rev-vdW-DF2 run on substitutional As at the Ti site 4.7 Å below the Si-terminated C54-TiSi2(111) surface, unit cell with a < b < c (remark: this method missed its lab check on pure metals; the clean surface is partly reconstructed) finished: substitution energy (As taken from gaseous AsH3 minus 3/2 H2, Ti returned to solid Ti) = 3.41 eV
optB88-vdW//rev-vdW-DF2 run on the reaction Al(N(CH3)2)(CH3)2* → Al(CH3)2* + N(CH3)2* on Mo(111) (remark: the same calculation in rev-vdW-DF2 missed its lab check; only an estimate, as no saddle converged) finished: activation barrier from the adsorbed reactant = 0.53 eV, energy of the transition state relative to the gas-phase reactant = -2.91 eV
rev-vdW-DF2 run on adsorbed SiH2SiH2 on Si-terminated TaSi2(10-12) (remark: an adsorbate has partly split) finished: net Bader charge on the adsorbate = -0.38 e, work function change on adsorption (one adsorbate per 1.53 nm²) = -0.17 eV, highest harmonic wavenumber of the adsorbate = 2113 cm-1
PBE0-D3(BJ) on r2SCAN+rVV10 geometries run on amorphous Si40C44H60 (SiC:H, [H] = 42 at.%), reaction Si-H + NH3 → Si-NH2 + H2 of one molecule with one Si-H bond, scissile bond 1.49 Å, one site picked for a low-lying TS, Si reaction center bound to 1 H and 3 C, departing H bound to 1 Si (remark: not checked against measurements; the glass is a bond-switching model) finished: energy of the molecule beside the bond before it reacts (relative to the free gas and the empty glass) = -0.36 eV
RPBE run on Si-terminated CoSi2(111)/Ti(0001) coincidence interface containing interstitial O, 1 solute per 0.86 nm², 7:12 surface unit cell match, twist angle 10.9°, Ti strain -2.2% and -2.2% (remark: the same calculation in r2SCAN missed its lab check; an idealized interface, with no sites tried inside the Ti; the partner has distorted; the fracture surfaces are metastable; the interface was relaxed in a higher electronic state; the conductor would break within itself first) finished: Rice-Wang change in the work of separation per solute atom (negative if embrittling) (solute on the Ti fracture surface) = -0.62 eV
HSE06-D3(BJ)//r2SCAN+rVV10 run on a-Al2O3 with an OH site density of 7.2 sites/nm², reaction [C4H9O3P]H* + Mo(NtBu)2(NMe2)2 → [C4H9O3P]Mo(NtBu)2(NMe2)* + HNMe2 (Mo(NtBu)2(NMe2)2 = bis(tert-butylimido)bis(dimethylamido)molybdenum) at a full inhibitor layer of butylphosphonic acid (bound by BuPO3H2 + OH* → PC4H10O3* + H2O; 5.4 per nm²), in-plane cell area 1.11 nm² (remark: not checked against measurements; a chelated product may be lower; one patch of a glass that a learned potential made; the reference layer relaxed to a lower form; the slab has a lower form) finished: reaction energy (from the separated reactants to the adsorbed products) = 0.27 eV, reaction energy (from the separated reactants to the separated products) = 0.41 eV
r2SCAN with semicore states run on amorphous phase of In-Ga-Zn-O with 2:1:3 cation stoichiometry, Ga atom (bonded to 5 O at 1.87 to 2.19 Å), pristine, quenched model 2 (remark: such values missed their lab check; a learned potential made the glass; the sign means little, as η is near 1) finished: quadrupole coupling C_Q of ⁷¹Ga = -18.4 MHz
harmonic transition-state theory on optB88-vdW//rev-vdW-DF2 run on reaction cyclo[C(CH3)(O)CHCHCHCH]* → (MeCp)* + O* on Rh(211) (remark: the same calculation in rev-vdW-DF2 missed its lab check on barriers) finished: log10 of the forward rate constant in s⁻¹ (200 °C) = 8.8, log10 of the forward rate constant in s⁻¹ (300 °C) = 9.6, log10 of the forward rate constant in s⁻¹ (400 °C) = 10.1, log10 of the backward rate constant in s⁻¹ (300 °C, per site at unit coverages) = 0.2